Simulation summary

Q: What does DD-PBE0 on HSE06 geometries give for Al on Hf's site next to Zr on Hf's site in monoclinic HfO2 [P21/c] (charge 0, spin 1/2, about C1 symmetry, nucleus: Hf with 7 O at 2.02 to 2.29 Å, 2.29 Å from the atom with the most spin) (remark: a lower, rearranged state exists)?
A: The N↑ − N↓ in the atom's Voronoi cell is -0.010 electrons.

Task: estimate the HSE result for Ga on Si's site next to interstitial Cr in diamond cubic Si [Fd-3m] (charge +1, spin 2, about Cs symmetry, nucleus: Si with 3 Si at 2.35 to 2.38 Å, 1 Ga at 2.53 Å and 1 Cr at 2.66 Å, 2.66 Å from the atom with the most spin, mean of 2 alike).
Answer: N↑ − N↓ in the atom's Voronoi cell -0.008 electrons, s-projected spin magnetization within the atom's PAW sphere -0.004 electrons, p-projected spin magnetization within the atom's PAW sphere -0.013 electrons and d-projected spin magnetization within the atom's PAW sphere 0.001 electrons

Task: estimate the HSE result for the S-N pair (S_C–N_i) in 4H-silicon carbide (4H polytype, charge 0, spin 1/2, on the hexagonal site of C, about C1 symmetry, nucleus: Si with 3 C at 1.84 to 1.88 Å, 1 S at 2.14 Å and 1 Si at 2.63 Å, with the most spin) (remark: this charge is never the stable one).
Answer: N↑ − N↓ in the atom's Voronoi cell 0.251 electrons, s-projected spin magnetization within the atom's PAW sphere 0.013 electrons, p-projected spin magnetization within the atom's PAW sphere 0.081 electrons and d-projected spin magnetization within the atom's PAW sphere 0.024 electrons

Q: What does r2SCAN on HSE06 geometries give for the F-vacancy pair (F_O–V_O) in hexagonal lanthanum oxide [P-3m1, no. 164] (charge -3, spin 1, on the O site with 6 La at a mean 2.73 Å and the O site with 4 La at a mean 2.39 Å, about C1 symmetry, nucleus: La with 6 O at 2.41 to 2.94 Å, 3.71 Å from the atom with the most spin) (remark: the ground state is unsure)?
A: The N↑ − N↓ in the atom's Voronoi cell is 0.090 electrons.

Q: What does PBEsol on HSE06 geometries give for the Ta-vacancy pair (Ta_Hf–V_O) in ordered Hf0.5Zr0.5O2 [Pc, no. 7] (polar orthorhombic phase, Hf and Zr in alternate (001) planes, charge 0, spin 1/2, on the O site with 2 Hf and 2 Zr at a mean 2.19 Å, about C1 symmetry, nucleus: Zr with 6 O at 2.07 to 2.36 Å, 3.27 Å from the atom with the most spin)?
A: The N↑ − N↓ in the atom's Voronoi cell is 0.086 electrons.